First-principles data

When the B + Al system (two neutral atoms in free space) (lowest electronic state found, relative to the separate atoms) is calculated with scalar-relativistic MP2 (remark: not checked against measurements), the pair interaction energy at an interatomic distance of 0.07 Å is 8518.4 eV, the pair interaction energy at an interatomic distance of 0.1 Å is 5077.6 eV, the pair interaction energy at an interatomic distance of 0.125 Å is 3567.5 eV, the pair interaction energy at an interatomic distance of 0.15 Å is 2629.1 eV, the pair interaction energy at an interatomic distance of 0.2 Å is 1590.6 eV and the pair interaction energy at an interatomic distance of 0.25 Å is 1068.7 eV.

When the gas-phase reaction BCl2(OEt) → BCl2 + OEt is calculated with a collision-limit estimate on PBE0-D3(BJ) (remark: not checked against measurements), the log10 of the upper-bound first-order rate constant (s⁻¹) in the high-pressure limit at 200 °C is -40.1, the log10 of the upper-bound first-order rate constant (s⁻¹) in the high-pressure limit at 300 °C is -29.6 and the log10 of the upper-bound first-order rate constant (s⁻¹) in the high-pressure limit at 400 °C is -22.3.